Calculated properties

crystal, symmetry, case, functional, remark, energy of formation [eV]
Pb8Se3Te5, Pmm2, "neutral Te vacancy (site 3 of 3), 32-atom cell, from the pure elements", PBEsol, -, 2.07
rhombohedral La3Y3ScSe8, R-3m, "neutral vacancy on the Y sublattice (V_Y), 30-atom cell, μ_i = μ_i(pure element)", r2SCAN+SOC, doubtful: it includes the strain energy of another functional's geometry, 1.87
tetragonal In5AlSb6, P-4m2, "neutral vacancy on the Sb sublattice (V_Sb) (site 3 of 3), 24-atom cell, μ_i = μ_i(pure element)", PBEsol, -, 2.26
TaPd2Cu, I4/mmm, "neutral Pd vacancy, 32-atom cell, from the pure elements", PET-OMat-S (machine-learned potential), -, 2.44
monoclinic Hf2PdNiSi4, Pm, "neutral Pd-on-Si antisite (Pd_Si) (site 3 of 4), 32-atom cell, μ_i = μ_i(pure element)", r2SCAN, -, 0.26
YCd2BiO6, R3, "neutral Cd vacancy (site 1 of 2), 40-atom cell, from the pure elements", PBEsol, -, 5.12
Zr2TaS6, -, "neutral vacancy on the Zr sublattice (V_Zr) in a sheet, 27-atom cell, μ_i = μ_i(pure element)", r2SCAN, -, 6.36
trigonal Ta2CN, P-3m1, "neutral vacancy on the C sublattice (V_C), 32-atom cell, μ_i = μ_i(pure element)", vdW-DF3-opt2, doubtful: it includes the strain energy of another functional's geometry, 1.82
tetragonal Hf2PdNi9, P4/mmm, "neutral vacancy on the Pd sublattice (V_Pd), 48-atom cell, μ_i = μ_i(pure element)", PBEsol, -, 1.75
K2SnZrSe4, P2/m, "neutral Se interstitial, 32-atom cell, from the pure elements", LDA, doubtful: it includes the strain energy of another functional's geometry, 0.64
cubic W7Mo, Im-3m, "neutral vacancy on the W sublattice (V_W) (next to 2 Mo and 6 W), 32-atom simulation cell, Mo-rich chemical potentials", PBEsol, doubtful, 3.48
Hg4Zn3Te7, Cm, "neutral Te vacancy (site 2 of 7), 42-atom cell, from the pure elements", PBEsol, -, 1.85
cubic V2WFe, Fm-3m, "neutral vacancy on the W sublattice (v_W), 32-atom cell, μ_i = μ_i(pure element)", HSE06, doubtful: it includes the strain energy of another functional's geometry, 1.87
hexagonal Nb2WAlC2, P63mc, "neutral W-on-Al antisite (W_Al), 48-atom cell, μ_i = μ_i(pure element)", r2SCAN, -, 1.87
tetragonal Ti2IrCo2PtAl2, P-4m2, "neutral Ti-on-Al antisite (Ti_Al), 32-atom cell, μ_i = μ_i(pure element)", PBEsol, -, 0.86
HfSn2GeO8, Immm, "neutral O vacancy (next to 1 Ge, 1 Hf and 1 Sn), 24-atom cell, from the pure elements", r2SCAN, -, 4.54